Zn5S3Se2 (space group R3m); r2SCAN+rVV10; calculated minimum direct band gap 2.008 eV
Fe6SnGe2Si3 (space group No. 156); r2SCAN+rVV10; magnetization M 0.91 μB per atom
tetragonal copper(I) sulfide; GW (G₀W₀@PBE); calculated E_g 1.05 eV; vs observed: Cu2S (P21/c): band gap 1.2 eV (p-type)
sodium selenide (space group No. 194); PBE+D4; calculated E_g 1.14 eV
KNaCl2 (space group No. 166); RPBE; formation energy -1.84 eV/atom
Sr2TiZrO6 (space group No. 123), fixed Sr2HfZrO6 cell; DFT-PBE; mean nearest-neighbour distance 2.200 angstrom; average distance from the Ti site to its 6 nearest neighbors 2.043 angstrom
BaNi2PAs (space group No. 99), ferromagnetic (110) sheets with alternating magnetization; TPSS; magnetization M 0.00 μB per atom
In3Ga2P2As3 (space group No. 160); DFT-r2SCAN; unit-cell parameter a 4.133 angstrom; c lattice constant 50.87 angstrom; ρ 5.101 g/cm³; mean nearest-neighbour distance 2.484 angstrom; min. As–1NN distance 2.510 angstrom; longest As–neighbour distance in the first coordination sphere 2.639 angstrom